DFT results

DFT (r2SCAN) gives an In atom (neighbours O at 2.01, 2.06, 2.07 and 2.13 Å; nearest metal In at 3.18 Å; 3.41 Å from the defect) at an O vacancy (charge +1; the missing O was bonded to 1 In, 1 Ga and 1 Zn; nearest metals In at 2.3 Å, Zn at 2.3 Å, Ga at 2.6 Å, Zn at 3.2 Å and Zn at 3.4 Å) in a-InGaZnO₄ at a low density of 5.53 g/cm³ (remark: a learned potential made the glass; it may ionize in a larger cell) a s-orbital spin population in the atom's PAW sphere of 0.004 electrons, a n_p↑ − n_p↓ within the atomic PAW sphere of 0.000 electrons and a spin-up minus spin-down d occupation in the atom's PAW sphere of -0.001 electrons.